Computed values

With r²SCAN+rVV10, we obtain for a surface W atom (bonded to H and 10 W; level with the adsorbate-free surface's top heavy atom) beside reacted SiH3(NiPr2) (split into C6H16NSi (on W) and H (on W)) on bare W(110) (coverage 0.88 per nm²) (remark: other products may be lower) a bond length d(W-H) of 1.88 angstrom, a W-W bond length (min) of 2.68 angstrom and a maximum bond distance r_max(W–W) of 3.20 angstrom.